Calculated properties

Compound; Case; Functional; Quadrupole coupling eQVzz/h of ⁶⁷Zn [MHz]; Net spin on the atom (in its Voronoi cell) [electrons]
ZnO; Pd dopant on a Zn site, charge 0, spin 1, about Cs symmetry, nucleus: Zn with 4 O at 1.96 to 1.98 Å, 3.16 Å from the atom with the most spin, mean of 2 alike; DD-PBE0 on HSE06 geometries; -4.35; 0.006